Simulation summary

Compound; Symmetry; System; Theory; Calculated band gap [eV]
C10H2F4O2S; P-1, no. 2; 2 GPa; HSE06+D3(BJ); 4.20
LaIrBiO6; P-31c; -; HSE; 0.00
GeSc2Te4; I-4; on the lattice of GeIn2Te4; M06-2X; 2.63
Ni7Si; Fm-3m, no. 225; -; r²SCAN; 0.00
In2Al10AsP7Sb4; Cm, no. 8; at the lattice parameters of Ga2Al10AsP7Sb4; r²SCAN; 0.45
Y4OTe5; C2/m, no. 12; -; r2SCAN-L; 0.00
C5H5BO4; P21/c, no. 14; (001) in-plane biaxial strain of +2.4%, no out-of-plane cell relaxation; r2SCAN+D3(BJ); 2.80
LaCoAs; I41md, no. 109; at the lattice parameters of LaPtAs; PBEsol+SOC; 0.00